Calculated properties

compound & case & method & remark & shortest bond from adsorbate Co to surface Co [angstrom] & shortest Co–Al bond length between adsorbate and surface [angstrom] & shortest C–Co bond length between adsorbate and surface [angstrom] & length of the longest Co-C bond within the adsorbed species [angstrom] & length of the longest C-O bond within the adsorbed species [angstrom] \\
\hline
Co(CO)4 adsorbed on Al/Co-terminated CoAl(110) precovered with 2.2 CH3CH(CH2)CH3 per nm² & 0.91 nm² cell & rev-vdW-DF2 & it may split as it lands & 2.50 & 2.67 & 1.81 & 2.02 & 1.19 \\